Q: What does r²SCAN+rVV10 give for cubic diindium trioxide?
A: The net magnetization is 0.00 μ_B/atom.

Task: estimate the isotropic Eliashberg theory in r²SCAN result for ScZrP2 in P4/mmm (spin-orbit: if heavy).
Answer: superconducting transition temperature from isotropic Eliashberg theory 0.2 K

Q: What does ensemble Monte Carlo (on r²SCAN's valleys corrected by HSE06) give for MgZnTe2 in I-42d?
A: The drop in electron drift velocity from its peak to its value at twice the peak field is 35 %, the electron v_d,max is 1.29 10⁷ cm/s, the field E at which electron v_d reaches 90% of v_max is 20 kV/cm, the electron drift mobility in the field direction from Monte Carlo simulation is 690 cm²/Vs, the threshold field E_th for peak electron velocity is 27 kV/cm and the electron ⟨E⟩ at 100 kV/cm is 0.519 eV.

Q: What does r2SCAN meta-GGA give for Tl2HgS2 in C2/m?
A: The density is 7.41 g cm⁻³, the energy above the convex hull of competing phases is 41 meV atom⁻¹ and the cohesive energy E_c is 2.43 eV atom⁻¹.

Task: estimate the r2SCAN meta-GGA result for HfZrO in P2_1/c.
Answer: shear modulus G 105 GPa and E 263 GPa

When CrO2 (P42/mnm) is measured, the cohesive energy is 5.16 eV per atom. When CrO2 (tetragonal, P42/mnm) is measured, the density is 4.89 g/cm³ (298 K).
Q: What does r2SCAN meta-GGA give for CrO2 (chromium(IV) oxide) in Pbcn?
A: The density is 5.00 g cm⁻³, the energy above the convex hull of competing phases is 36 meV atom⁻¹, the cohesive energy E_c is 5.21 eV atom⁻¹ and the electronic DOS g(E_F) is 0.22 per eV per atom.

Q: What does HSE06 hybrid DFT give for KGeNbO5 in Pnma?
A: The calculated bandgap energy is 5.23 eV.

Task: estimate the HSE06 hybrid DFT result for WSiP3 in P3m1.
Answer: calculated bandgap energy 0.74 eV

Task: estimate the r2SCAN meta-GGA result for the ScAsS (101) surface in Pnma.
Answer: surface energy γ 0.92 J/m²

Q: What does r2SCAN meta-GGA give for Rb6CaF8 in Fm-3m?
A: The ΔH_f is -3.14 eV atom⁻¹.

Task: estimate the GGA-PBEsol result for the HfTi2Nb3 (110) surface in Cmmm.
Answer: work function φ 3.78 eV

Q: What does r²SCAN+rVV10 give for Cs3In2As3 in C2/m?
A: The bulk modulus is 18 GPa.

Task: estimate the r2SCAN meta-GGA result for the (0001) surface of Pt2ZnGa2 in P-3m1.
Answer: work function φ 4.74 eV

Task: estimate the r²SCAN+rVV10 result for the Tl5SrTiNbSe8 (110) surface in Pc.
Answer: surface energy γ 0.34 J/m²

Q: What does GGA-PBEsol give for Co2Be2Si in I4/mmm (remark: the magnetic order is undecided)?
A: The net magnetization is 0.07 μ_B/atom.

Task: estimate the LAK result for K3LiMgP14 in P1.
Answer: ΔH_f -0.42 eV atom⁻¹

Q: What does HSE06 hybrid DFT give for La2NiH6 in I4/mmm?
A: The calculated bandgap energy is 0.00 eV.

Task: estimate the r2SCAN meta-GGA result for MgSi8N10 in C2/m.
Answer: bulk modulus 66 GPa

Q: What does HSE06 hybrid DFT give for Ba2LaLuGa2O8 in P21?
A: The calculated minimum direct band gap is 5.26 eV and the calculated fundamental gap including spin–orbit effects is 5.20 eV.

Q: What does r2SCAN meta-GGA give for anti-K2NiF4-type K4OBr2?
A: The high-frequency dielectric constant ε_∞ (r2SCAN) is 2.56.

Task: estimate the r2SCAN meta-GGA result for ordered PtHg0.2Zn0.8 in P4/mmm.
Answer: density 16.07 g cm⁻³, energy above the convex hull of competing phases 23 meV atom⁻¹, cohesive energy E_c 3.96 eV atom⁻¹ and electronic DOS g(E_F) 0.22 per eV per atom

Task: estimate the GGA-PBEsol result for Ti2TaRe in Fm-3m.
Answer: ΔH_f -0.10 eV atom⁻¹

Q: What does r2SCAN meta-GGA give for ScFeRh2 in P4/mmm (remark: the magnetic order is undecided)?
A: The net magnetization is 0.00 μ_B/atom.

Task: estimate the r2SCAN meta-GGA result for Ni3PtZn4 in P4/mmm.
Answer: electron-phonon resistivity at 300 K 4.5 μΩ cm